Calculated properties

Nb (Im-3m, no. 229), free-standing (110) nanofilm (thickness 1.17 nm), 5 layers of atoms, upper face decorated with ordered nitrogen adatoms at an areal density of 6.4 nm⁻²; PBEsol on rescaled r2SCAN geometries (remark: not checked against measurements); adsorption energy per N atom relative to ½ N2 (negative = bound, no ZPE) -1.86 eV
bare Mo(110), surface Mo atom (bonded to 10 Mo, and to Nb and Cl of the adsorbate; 0.1 Å above the adsorbate-free surface's top heavy atom; one of 4 alike) beside reacted NbCl5 (split into Cl2Nb (on Mo) and 3 × Cl (on Mo)), coverage 0.89 per nm²; PBEsol ΔSCF on r2SCAN+rVV10 geometries (remark: its lab check passed, but had no case like this; other products may be lower); Mo 3d5/2 binding energy (referenced to the Fermi level, calibrated to one measured line) 227.74 eV; Mo 3d5/2 BE shift from the substrate signal -0.16 eV
α-cristobalite SiO2(101) with 4.9 single silanols per nm², surface O atom (bonded to H and Si, and to Zr of the adsorbate; donating an H bond to O; 0.1 Å above the adsorbate-free surface's top heavy atom) beside the adsorbed product of the step O-Zr(NMe2)3* + O3 → O-Zr(NMe2)2(NMeCH2-OOOH)* (earlier: Zr(NMe2)4 binds at O-H and loses NMe2 as HNMe2), coverage 0.61 per nm²; r2SCAN+rVV10 (remark: the product may have lower forms); r(O-H) 0.99 Å; r(O-Si) 1.64 Å; oxygen–zirconium bond distance to the adsorbate 2.47 Å; hydrogen-bond distance from the donated H to the O acceptor 1.70 Å
4H-SiC (P63mc, no. 186), C–Mg complex (C_Si–Mg_Si), 4H host, 0 charge state, spin-1 center at hexagonal and quasi-cubic Si sites, symmetry close to C1; PBEsol on HSE06 geometries (remark: the ground state is unsure); total spin population on the C atoms 1.81 electrons; total spin population on the Mg atoms 0.05 electrons; total spin population on the Si atoms 0.14 electrons